Calculated properties

Compound & Case & Method & Remark & Result \\
\hline
Ge–N bond breaking by OH⁻(aq) in the Ge(OH)3-NHGe(OH)3 cluster model of an oxidized Ge nitride surface & 3 further explicit waters, etchant at 1 mol/L, associative path & ωB97M-V/C-PCM//B3LYP-D4 & this method missed its lab check & Gibbs free energy of activation ΔG‡ at 25 °C for the greatest climb from the reactants or any previously reached minimum 29.2 kJ mol⁻¹; log10 of the pseudo-first-order Eyring rate constant per bond in s⁻¹ at 25 °C and 1 mol/L etchant 7.7 \\
aqueous cleavage of the Si-O bond of SiH-O at a corner of the cage Si4O6, whose other corners bear H (a cluster model of hydrogen silsesquioxane) by F⁻ & 3 further explicit waters, etchant at 1 mol/L, associative path & r2SCAN-D4/SMD//B3LYP-D4 & this method missed its lab check; rough, as its top isn't a saddle & Gibbs free energy of activation ΔG‡ at 25 °C for the greatest climb from the reactants or any previously reached minimum 40.8 kJ mol⁻¹; log10 of the pseudo-first-order Eyring rate constant per bond in s⁻¹ at 25 °C and 1 mol/L etchant 5.7 \\
the aqueous cleavage of the B-N bond of B(OH)2-NHSiH3 (a cluster model of SiBN) by acid hydrolysis with H3O⁺ & 3 further explicit waters, etchant at 1 mol/L, an alternative to the lowest path found, associative path & r2SCAN-D4/SMD//B3LYP-D4 & this method missed its lab check & Gibbs free energy of activation ΔG‡ at 25 °C for the greatest climb from the reactants or any previously reached minimum 51.2 kJ mol⁻¹ \\
Si-O bond breaking by HF(aq) in SiO2 modeled as a Si(OSiH3)(OH)F-OSiH3 cluster & 3 further explicit waters, etchant at 1 mol/L, an alternative to the lowest path found, associative path & PBE0-D3(BJ)/SMD//B3LYP-D4 & this method missed its lab check & Gibbs free energy of activation ΔG‡ at 25 °C for the greatest climb from the reactants or any previously reached minimum 48.2 kJ mol⁻¹ \\
the aqueous cleavage of the Ge-Ge bond of GeH(GeH3)2-GeH3 (a cluster model of germanium) by HF2⁻ & 3 further explicit waters, etchant at 1 mol/L, an alternative to the lowest path found, direct path with no adduct & r2SCAN-D4/SMD//B3LYP-D4 & this method missed its lab check; rough, as a constrained structure stands in for a saddle; ωB97M-V's barriers for Ge and SiGe are far above those from measured etch rates & Gibbs free energy of activation ΔG‡ at 25 °C for the greatest climb from the reactants or any previously reached minimum 156.8 kJ mol⁻¹ \\
Si-N bond scission by aqueous H3PO4 in Si(NH2)2F-N(SiH3)2 (a model cluster for Si3N4) & 3 further explicit waters, etchant at 1 mol/L, associative path & LC-ωPBE-D3(BJ)/SMD//B3LYP-D4 & this method missed its lab check; probably overstates the barrier, as another protonated group would leave first; ωB97M-V's Si-N barriers are far below those from measured etch rates & Gibbs free energy of activation ΔG‡ at 25 °C for the greatest climb from the reactants or any previously reached minimum 41.8 kJ mol⁻¹; log10 of the pseudo-first-order Eyring rate constant per bond in s⁻¹ at 25 °C and 1 mol/L etchant 5.5 \\
aqueous cleavage of the Hf-O bond of Hf(OH)3-OTi(OH)3 (a cluster model of doped or mixed HfO2) by HF with H3O⁺ & 3 further explicit waters, etchant at 1 mol/L, its parts already together, a path on which the metal first binds the new group & PBE0-D3(BJ)/SMD//B3LYP-D4 & this method missed its lab check; rough, as its top isn't a saddle; the metal has fewer neighbors than in many solids, so may react far more easily than its film; the metal may hold too few waters; ωB97M-V's barriers on metals are below measured ones; forms with a further bridge, which can be much lower, were left out & Gibbs free energy of activation ΔG‡ at 25 °C for the greatest climb from the reactants or any previously reached minimum 60.5 kJ mol⁻¹; lg(k/s⁻¹) per bond from Eyring theory at 25 °C and c(preassociated etchant) = 1 mol/L 2.2 \\
the aqueous cleavage of the Si-Si bond of SiH2(OH)-Si(OH)3 (a cluster model of silicon) by OH⁻ & 3 further explicit waters, etchant at 1 mol/L, associative path & DLPNO-CCSD(T)/CBS//B3LYP-D4 plus ωB97M-V/SMD solvation & this method missed its lab check & Gibbs free energy of activation ΔG‡ at 25 °C for the greatest climb from the reactants or any previously reached minimum 56.2 kJ mol⁻¹; log10 of the pseudo-first-order Eyring rate constant per bond in s⁻¹ at 25 °C and 1 mol/L etchant 2.9 \\
reaction of SiF3–OSiH3 (model compound for SiO2) with H3PO4 and the H3O⁺ ion that cleaves the Si–O linkage in water & 3 further explicit waters, etchant at 1 mol/L, its parts already together, associative path & ωB97M-V/C-PCM//B3LYP-D4 & this method missed its lab check; rough, as its top isn't a saddle & Gibbs free energy of activation ΔG‡ at 25 °C for the greatest climb from the reactants or any previously reached minimum 66.4 kJ mol⁻¹; lg(k/s⁻¹) per bond from Eyring theory at 25 °C and c(preassociated etchant) = 1 mol/L 1.2 \\
breaking of the Si-O bond in a cluster model of SiO2, Si(OH)2F-OSiH3, on reaction with OH⁻ in the aqueous phase & 2 further explicit waters, etchant at 1 mol/L, associative path & ωB97M-V/C-PCM//B3LYP-D4 & this method missed its lab check & Gibbs free energy of activation ΔG‡ at 25 °C for the greatest climb from the reactants or any previously reached minimum 50.8 kJ mol⁻¹; log10 of the pseudo-first-order Eyring rate constant per bond in s⁻¹ at 25 °C and 1 mol/L etchant 3.9 \\
silicon oxidation by aqueous H2O2 in the cluster approximation (Si-Si bond of Si(SiH3)(OH)F-SiH3) & 3 further explicit waters, etchant at 1 mol/L, multistep oxidation & ωB97M-V/C-PCM//B3LYP-D4 & this method missed its lab check & Gibbs free energy of activation ΔG‡ at 25 °C for the greatest climb from the reactants or any previously reached minimum 91.3 kJ mol⁻¹; log10 of the pseudo-first-order Eyring rate constant per bond in s⁻¹ at 25 °C and 1 mol/L etchant -3.2 \\
the aqueous oxidation of the Si-Ge bond of Si(OSiH3)(GeH3)2-GeH3 (a cluster model of SiGe under its native oxide) by H2O2 & 3 further explicit waters, etchant at 1 mol/L, multistep oxidation & r2SCAN-D4/SMD//B3LYP-D4 & this method missed its lab check; ωB97M-V's barriers for Ge and SiGe are far above those from measured etch rates & Gibbs free energy of activation ΔG‡ at 25 °C for the greatest climb from the reactants or any previously reached minimum 71.4 kJ mol⁻¹; log10 of the pseudo-first-order Eyring rate constant per bond in s⁻¹ at 25 °C and 1 mol/L etchant 0.3 \\
aqueous cleavage of the Si-H bond of SiH-H on an edge of a ten-atom cage cut from silicon and capped with H, as on a (100) face (a cluster model of silicon) by F⁻ & 3 further explicit waters, etchant at 1 mol/L, associative path & ωB97M-V/C-PCM//B3LYP-D4 & this method missed its lab check & Gibbs free energy of activation ΔG‡ at 25 °C for the greatest climb from the reactants or any previously reached minimum 118.8 kJ mol⁻¹; log10 of the pseudo-first-order Eyring rate constant per bond in s⁻¹ at 25 °C and 1 mol/L etchant -8.0 \\
breaking of the Ga-O bond in a cluster model of Ga2O3, Ga(OH)2(H2O)-OGa(OH)2(H2O), on reaction with HF2⁻ in the aqueous phase & 3 further explicit waters, etchant at 1 mol/L, a path on which the metal first binds the new group & PBE0-D3(BJ)/SMD//B3LYP-D4 & this method missed its lab check; rough, as its top isn't a saddle; the metal has fewer neighbors than in many solids, so may react far more easily than its film; the metal may hold too few waters; ωB97M-V's barriers on metals are below measured ones; forms with a further bridge, which can be much lower, were left out & Gibbs free energy of activation ΔG‡ at 25 °C for the greatest climb from the reactants or any previously reached minimum 15.3 kJ mol⁻¹; log10 of the pseudo-first-order Eyring rate constant per bond in s⁻¹ at 25 °C and 1 mol/L etchant 10.1 \\
Ga–O bond scission in Ga(OH)2(H2O)–OIn(OH)2(H2O) (cluster model of In-, Ga-, Zn- or Sn-based oxides like IGZO or ITO) by HF in water & 3 further explicit waters, etchant at 1 mol/L, a path on which the metal first binds the new group & ωB97M-V/C-PCM//B3LYP-D4 & this method missed its lab check; the metal has fewer neighbors than in many solids, so may react far more easily than its film; the metal may hold too few waters; ωB97M-V's barriers on metals are below measured ones; forms with a further bridge, which can be much lower, were left out & Gibbs free energy of activation ΔG‡ at 25 °C for the greatest climb from the reactants or any previously reached minimum 30.1 kJ mol⁻¹; log10 of the pseudo-first-order Eyring rate constant per bond in s⁻¹ at 25 °C and 1 mol/L etchant 7.5 \\
HF-assisted hydrolysis of the B–F bond of [B(OH)2F-F]⁻ in aqueous solution & 3 further explicit waters, etchant at 1 mol/L, dissociative path & LC-ωPBE-D3(BJ)/SMD//B3LYP-D4 & this method missed its lab check & Gibbs free energy of activation ΔG‡ at 25 °C for the greatest climb from the reactants or any previously reached minimum 70.0 kJ mol⁻¹; log10 of the pseudo-first-order Eyring rate constant per bond in s⁻¹ at 25 °C and 1 mol/L etchant 0.5 \\